Calculated properties

| Formula | Case | Theory | Remark | Result |
|---|---|---|---|---|
| 4H-SiC(0001), with one H on each top Si atom | etch step (*C)2SiF2 + HF(g) → (*C)SiF3 + *CH (HF breaking the Si-C back bond; once the site has reacted with 1 HF), 0.98 nm² cell | RPBE//r²SCAN+rVV10 | not checked against measurements; on the hexagonally stacked one of this polytype's two terraces | initial-state adsorption energy E_ad (negative for binding) -0.04 eV |
| fluorinated m-HfO₂(-111) with 18.3 F/nm² | ligand transfer F* + BCl3 → Cl* + BFCl2, which hands Cl to a top Hf atom (originally bonded to 5 F and 3 O; already with 1 Cl in place of as many F), cell area 1.31 nm² | RPBE//r²SCAN+rVV10 | not checked against measurements; the starting surface has a lower form; the surface is metastable, as it has a lower form | binding energy of the reactant on the surface before reaction (negative if bound) 0.35 eV |
| clean (001) surface of silicon with 2×1 periodicity | reaction SiCl4(g) → SiCl3* + Cl* (dissociative adsorption; the two halves go to the two atoms of one dimer) at whichever two nearby dimer atoms give the lowest path (bare Si and bare Si), surface supercell of 2.36 nm² | RPBE//r²SCAN+rVV10 | not checked against measurements | pre-reaction adsorption energy, negative when bound 0.26 eV; reaction energy with the separated reactants as the zero of energy, to the product -1.60 eV |
| amorphous SiO₂ surface with an OH density of 4.1 nm⁻² | reaction O-SiH3* + H2O → O-SiH2(OH)* + H2 (co-reactant's ligand exchange; following O-H* + SiH3(NiPr2) → O-SiH3* + HNiPr2; the grafted Si is bonded to one O of the surface), surface supercell of 1.45 nm² | RPBE//r²SCAN+rVV10 | not checked against measurements; one patch of a glass that a learned potential made | pre-reaction adsorption energy, negative when bound -0.33 eV; reaction energy ΔE, separated reactants → separated products -1.02 eV; energy of reaction from isolated reactants to adsorbed products, before any product desorbs -1.01 eV; desorption energy of the gaseous product -0.01 eV |